DFT results

## wurtzite GaN in P63mc, interstitial Mo, charge +2, spin 1, about Cs symmetry, nucleus: Ga with 4 N at 1.91 to 1.99 Å, 3.87 Å from the atom with the most spin, mean of 2 alike
r2SCAN on HSE06 geometries results
remark: the isotropic part lacks core polarization; in a test radical the isotropic part was over 25% off the all-electron value
gallium-69 contact hyperfine constant: 8.20 MHz
dipolar hyperfine coupling T(⁶⁹Ga) (A∥ = A_iso + 2T): 0.62 MHz